Computed values

Task: estimate the GGA-PBE result for Ba2Sr2MoRuO8 (Amm2, No. 38).
Answer: longest Mo bond length in the first coordination shell 2.075 Å

Task: estimate the GGA-PBE result for WMoO6 (Amm2, No. 38).
Answer: longest Mo bond length in the first coordination shell 1.900 Å

Task: estimate the r²SCAN result for TaNbMo2Al12 (Pmmm, No. 47) (uniaxial [100] strain of -3.6%).
Answer: longest Mo bond length in the first coordination shell 2.921 Å and mean ε_trans 1.237 %

Q: What does GGA-PBEsol give for Nb3Mo3PtAl (Pmm2) (-3% uniaxial strain along [100])?
A: The longest Mo bond length in the first coordination shell is 3.117 Å and the mean ε_trans is 0.780 %.

Q: What does r²SCAN give for Mo2Pt4NiSi5 (Pm) (+2% uniaxial strain along [001])?
A: The longest Mo bond length in the first coordination shell is 3.093 Å and the mean ε_trans is -0.668 %.

Q: What does GGA-PBE give for V2TaMoO8 (Cmmm, No. 65) (uniaxial [100] strain of -1.5%)?
A: The longest Mo bond length in the first coordination shell is 2.032 Å and the mean ε_trans is 0.416 %.

Task: estimate the GGA-PBEsol result for SnMoS4 (Imma).
Answer: longest Mo bond length in the first coordination shell 2.416 Å

Task: estimate the PBE+D3(BJ) result for W2Mo2SeTe7 (Pm, No. 6) ((001) biaxial strain, ε = +1%).
Answer: longest Mo bond length in the first coordination shell 2.874 Å and strain perpendicular to the (001) plane -1.327 %

Q: What does PBE+D3(BJ) give for Mo3ReS8 (Pmm2, No. 25)?
A: The longest Mo bond length in the first coordination shell is 2.439 Å.

Task: estimate the r²SCAN result for Mo3Ru5 (Pmm2, No. 25) ((001) biaxial strain, ε = -1.5%).
Answer: longest Mo bond length in the first coordination shell 2.784 Å and strain perpendicular to the (001) plane 1.367 %

Q: What does GGA-PBE give for WMo4As3P2 (Cm, No. 8) ((010) biaxial strain, ε = -1%)?
A: The longest Mo bond length in the first coordination shell is 2.567 Å and the strain perpendicular to the (010) plane is 0.921 %.

Task: estimate the PBE+D3(BJ) result for W2Mo2Se7Te (Pm, No. 6) ((001) biaxial strain, ε = +1%).
Answer: longest Mo bond length in the first coordination shell 2.543 Å and strain perpendicular to the (001) plane -0.409 %